First-principles data

| crystal | functional | remark | result |
|---|---|---|---|
| tetragonal HfO2(100) deposited on cubic InAs(110) | r2SCAN+rVV10 with HSE06 band edges | - | valence-band offset (HfO2 minus InAs) -3.35 eV; conduction-band offset (HfO2 minus InAs) 2.66 eV |
| monoclinic ZrS3(001) grown on trigonal CaCd2P2(0001) | r2SCAN+rVV10 | - | work of interfacial separation 0.432 J/m2; minimum interfacial distance 2.88 angstrom; interface dipole (ID) 0.449 eV |
| P63/mmc Zr(10-10) on I41/amd ThSiO4(110) | r2SCAN+rVV10 with HSE06 band edges | this method failed a lab check: a barrier's change between two metals on one substrate | Schottky barrier to the conduction band 1.78 eV; Schottky barrier to the valence band 5.03 eV |
| hexagonal GaN(11-20) grown on Ruddlesden-Popper Ca3Ti2O7(100) | r2SCAN+rVV10 | - | work of interfacial separation 2.39 J/m2; minimum interfacial distance 2.00 angstrom; interface dipole (ID) 3.47 eV |